Simulation summary

r2SCAN+rVV10 run on AcMgBiAs (space group I4/mmm) finished: ΔH_f = -0.9 eV atom⁻¹
DFT-r2SCAN run on ZrMoSb (space group I4/mmm) finished: volume = 21 Å³/atom
DFT-HSE06 run on Cd3TeO6 (space group R3, No. 146) finished: ΔH_f = -1.1 eV atom⁻¹
DFT-r2SCAN run on SnPdY (space group P-6m2, No. 187) finished: total magnetic moment per atom = 0.0 μB per atom
r2SCAN, of the electrons alone, at long wavelengths run on Na3SeO3F (space group R3m, No. 160) finished: n = 1.601, birefringence δ = 0.074
r2SCAN+D3 run on Y(NH2)3 (space group R3c) finished: total magnetic moment per atom = 0.0 μB per atom
DD-r2SCANH with spin-orbit coupling run on PbCa3S4 (space group Cmmm, No. 65) finished: calculated energy band gap = 3.4 eV
phonons alone in r2SCAN, at 300 K run on Ca3N (space group P-3m1, No. 164) finished: electron MFP at 300 K from r²SCAN = 37.8 nm
DFT-r2SCAN run on RhCo3N (space group Pm-3m, No. 221) finished: ρ = 9.16 g cm⁻³, formation energy ΔE_cp relative to the most competing phases = 69 meV per atom, cohesion energy = 4.82 eV atom⁻¹, D(E_F) = 0.95 per eV per atom
isotropic Eliashberg theory in r2SCAN run on Nb2CSe2 (space group P-3m1) finished: isotropic Migdal–Eliashberg critical temperature = 0.3 K
derived from G0W0 from r2SCAN (with r2SCAN's spin-orbit coupling added) run on SnKSb (space group P63mc, No. 186) finished: calculated abs(E_g(G0W0+SOC) − 1.7 eV) = 0.85 eV
DFT-PBEsol run on AgHf (space group P4/nmm, No. 129) finished: ΔH_f = -0.1 eV atom⁻¹
Boltzmann equation in PET-OMAD, on a structure that the potential relaxed and DFT didn't run on BiLi3Cs3Sb (space group R3m, No. 160), temperature: 300 finished: κ_C/(κ_P + κ_C) at 300 K (phonon BTE, ML potential) = 23 %, fractional four-phonon scattering rate Γ_4/Γ_tot of heat-carrying phonons at 300 K from the Boltzmann transport equation (BTE) using an ML interatomic potential = 21 %, phonon MFP at 50% of cumulative κ_L at 300 K from the Boltzmann transport equation with an MLIP = 2.7 nm
DFT-r2SCAN run on BaNaBN2 (space group P4/nmm, No. 129) finished: volume = 18 Å³/atom
r2SCAN, averaged at 300 K run on TlPb2Ta3O10 (space group Cmcm) finished: avg. m_h* = 0.90 mₑ
DFT-r2SCAN run on AlGaCu (space group P4mm, No. 99) finished: fraction of incident solar radiation absorbed by a flat surface = 32 %, localized surface plasmon resonance quality factor −ε_1/ε_2 at 250 nm = 1.30, 250 nm reflectivity = 67 %, light transmittance τ_v of a layer of thickness 10 nm under daylight illumination = 9 %, polarised reflectance contrast ΔR at 250 nm = 5 points, ω_p,mid/ω_p,max (principal values) = 1